DFT results

Within r2SCAN+U, MnSnSb2O8 (Cmmm) is found to have a F_vib(50 K) of 70 meV per atom, a F_vib(100 K) of 69 meV per atom, a F_vib(200 K) of 61 meV per atom, a F_vib(298 K) of 46 meV per atom, a F_vib(600 K) of -35 meV per atom and a F_vib(1000 K) of -197 meV per atom.
Ba4InSbO8 (Cmmm) was studied in r2SCAN, where its F_vib(50 K) equals 49 meV per atom, its F_vib(100 K) equals 46 meV per atom, its F_vib(200 K) equals 31 meV per atom, its F_vib(298 K) equals 8 meV per atom, its F_vib(600 K) equals -104 meV per atom and its F_vib(1000 K) equals -309 meV per atom.
Within r2SCAN, Ba3PtAl10O20 (C2/m) is found to have a F_vib(50 K) of 81 meV per atom, a F_vib(100 K) of 80 meV per atom, a F_vib(200 K) of 73 meV per atom, a F_vib(298 K) of 59 meV per atom, a F_vib(600 K) of -16 meV per atom and a F_vib(1000 K) of -168 meV per atom.
Within r2SCAN, ZnIrSbO6 (P4_2nm) is found to have a F_vib(50 K) of 72 meV per atom, a F_vib(100 K) of 70 meV per atom, a F_vib(200 K) of 63 meV per atom, a F_vib(298 K) of 48 meV per atom, a F_vib(600 K) of -32 meV per atom and a F_vib(1000 K) of -193 meV per atom.
Within r2SCAN+rVV10, C5H6O6U (P2_1/c) is found to have a F_vib(50 K) of 180 meV per atom, a F_vib(100 K) of 178 meV per atom, a F_vib(200 K) of 171 meV per atom, a F_vib(298 K) of 159 meV per atom, a F_vib(600 K) of 101 meV per atom and a F_vib(1000 K) of -17 meV per atom.
Within r2SCAN, Ca3AlAs3 (Pnma) is found to have a F_vib(50 K) of 32 meV per atom, a F_vib(100 K) of 29 meV per atom, a F_vib(200 K) of 11 meV per atom, a F_vib(298 K) of -18 meV per atom, a F_vib(600 K) of -149 meV per atom and a F_vib(1000 K) of -382 meV per atom.
Within r2SCAN, LaCuOS (lanthanum copper oxysulfide) (P4/nmm) is found to have a F_vib(50 K) of 38 meV per atom, a F_vib(100 K) of 34 meV per atom, a F_vib(200 K) of 16 meV per atom, a F_vib(298 K) of -13 meV per atom, a F_vib(600 K) of -140 meV per atom and a F_vib(1000 K) of -368 meV per atom.
Within r2SCAN+rVV10, KTbS2 (R-3m) is found to have a F_vib(50 K) of 31 meV per atom, a F_vib(100 K) of 28 meV per atom, a F_vib(200 K) of 9 meV per atom, a F_vib(298 K) of -20 meV per atom, a F_vib(600 K) of -152 meV per atom and a F_vib(1000 K) of -387 meV per atom.
Within r2SCAN+rVV10, Sr6P3N (R-3) is found to have a F_vib(50 K) of 29 meV per atom, a F_vib(100 K) of 25 meV per atom, a F_vib(200 K) of 4 meV per atom, a F_vib(298 K) of -28 meV per atom, a F_vib(600 K) of -169 meV per atom and a F_vib(1000 K) of -415 meV per atom.
Within r2SCAN, LaZrF7 (P2_1) is found to have a F_vib(50 K) of 45 meV per atom, a F_vib(100 K) of 41 meV per atom, a F_vib(200 K) of 25 meV per atom, a F_vib(298 K) of 0.0 meV per atom, a F_vib(600 K) of -117 meV per atom and a F_vib(1000 K) of -331 meV per atom.
Within r2SCAN, Zn3MoN4 (Pmn21) is found to have a F_vib(50 K) of 68 meV per atom, a F_vib(100 K) of 67 meV per atom, a F_vib(200 K) of 57 meV per atom, a F_vib(298 K) of 40 meV per atom, a F_vib(600 K) of -47 meV per atom and a F_vib(1000 K) of -218 meV per atom.
CdO (cadmium oxide) (F-43m) was studied in r2SCAN, where its F_vib(50 K) equals 47 meV per atom, its F_vib(100 K) equals 43 meV per atom, its F_vib(200 K) equals 26 meV per atom, its F_vib(298 K) equals 0.0 meV per atom, its F_vib(600 K) equals -119 meV per atom and its F_vib(1000 K) equals -333 meV per atom.